First-principles data

When a slab model of the monoclinic HfO2 (111) surface (P21/c, free-standing, 8 cation layers) (with 4 H2O taken up on each face per 49 Å² cell) is calculated with r²SCAN+rVV10 (remark: not checked against measurements; sensitive to the arrangement of H; the k-mesh can miss a band edge), the electron affinity (from the bulk band edge, mean of both faces) is 1.76 eV. When a slab model of the monoclinic ZrO2 (011) surface (P21/c, free-standing, 7 cation layers) (bare) is calculated with r²SCAN+rVV10 (remark: not checked against measurements; the k-mesh can miss a band edge), the electron affinity (from the bulk band edge, face with the higher vacuum level) is 2.54 eV and the electron affinity (from the bulk band edge, face with the lower vacuum level) is 2.14 eV. When a t-Hf0.5Zr0.5O2 (110) slab in vacuum (P42/nmc, 6 cation layers) (indexed on a 3.6 × 3.6 × 5.2 Å cell, Hf and Zr in alternate planes, with 1 × (O added as a peroxide) on each face per 26 Å² cell) is calculated with r²SCAN+rVV10 (remark: not checked against measurements; it may have no barrier to the lower form; only metastable; the k-mesh can miss a band edge), the electron affinity (from the bulk band edge, face with the higher vacuum level) is 3.19 eV and the electron affinity (from the bulk band edge, face with the lower vacuum level) is 3.11 eV.